With r2SCAN0, we obtain for the hafnium zirconium tin selenide Hf2Zr2SnSe10 in P-3m1 a computed largest E_g near the Fermi energy of 1.919 eV and a computed energy gap between occupied and unoccupied states of 1.919 eV.
Calculations on a neutral Pt vacancy (next to 3 Se and 3 Te) in Pt3TeS2Se3 in P3m1 (36-atom cell) with HSE06+D3(BJ) yield a density of states within about 0.4 eV of the Fermi energy of 0.136 states/eV per atom.